DFT results

With r2SCAN+rVV10, we obtain for the 197Au Mössbauer parameters of Ag1 Au1 Te1 (space group No. 12) a gold quadrupole splitting Δ of -3.48 mm/s, an Au-site V$_{zz}$ of -32.3 ×10²¹ V/m² and a (V$_{xx}$ − V$_{yy}$)/V$_{zz}$ at the Au site of 0.30.
Calculations on Mn5 V3 Zr4 (space group No. 38) with r2SCAN + spin-orbit coupling yield an anisotropy constant K of 0.13 MJ/m³, a magnetocrystalline anisotropy energy of 0.021 meV per magnetic atom, a magnetocrystalline anisotropy field μ₀H_A of 1.2 T, a κ (magnetic hardness) of 1.44 and a theoretical limit of the magnetic energy product (BH)_max of 16 kJ/m³.
With r²SCAN, we obtain for Au2 Ir1 Zn3 (space group No. 65) an Ir-site V$_{zz}$ of 13.8 ×10²¹ V/m², a (V$_{xx}$ − V$_{yy}$)/V$_{zz}$ at the Ir site of 0.10, a magnitude of C$_{Q}$(Ir) of 271 MHz and a highest pure quadrupole resonance frequency of iridium of 136 MHz.
With r2SCAN+rVV10 with HSE06 band edges, we obtain for Pnnm CaCl2(010) on Pbca ZnSb(010) (remark: this method missed its lab check) a CBM of CaCl$_{2}$ relative to ZnSb of 2.59 eV.